Calculations on SrMgPdSi2 in I-4m2 with hybrid DFT (HSE06) yield an electronic DOS in a window of about ±0.4 eV centered on the Fermi energy of 0.273 states/eV per atom. Calculations on Ga substituting for Al (site 3 of 3) in La2Au3Al4Ge in C222 (1 in 12) with r²SCAN+SOC yield an electronic DOS in a window of about ±0.4 eV centered on the Fermi energy of 0.382 states/eV per atom. With DFT (PBEsol), we obtain for a neutral niobium-on-titanium antisite (Nb<sub>Ti</sub>) in TiNbCSn in P-3m1, no. 164 (32-atom supercell) an electronic DOS in a window of about ±0.4 eV centered on the Fermi energy of 0.525 states/eV per atom. Calculations on the neutral boron vacancy (V<sub>B</sub>) (site 1 of 2) in Ta<sub>4</sub>B<sub>3</sub>Sn in P6<sub>3</sub>/mmc, no. 194 (48-atom supercell) with hybrid DFT (HSE06) yield an electronic DOS in a window of about ±0.4 eV centered on the Fermi energy of 0.251 states/eV per atom.